tetragonal TaWMo5 (I4mm), neutral Ta on the Mo site (site 5 of 5), calculated in a cell of 35 atoms | HSE06 | density of states within about 0.4 eV of the Fermi energy: 0.347 states/eV per atom
orthorhombic BaIr2Ga3 (Cmcm), In atom occupying a Ga lattice site (6-fold site), substitution level 1/12 | LDA | density of states within about 0.4 eV of the Fermi energy: 0.432 states/eV per atom
rhombohedral Ag3Zn2Al6 (R-3m) | r2SCAN+D3(BJ)-ATM | density of states within about 0.4 eV of the Fermi energy: 0.312 states/eV per atom
orthorhombic LaIrRhAs2 (Cmme), P atom occupying an As lattice site (4-fold site), substitution level 1/12 | optB88-vdW | density of states within about 0.4 eV of the Fermi energy: 0.599 states/eV per atom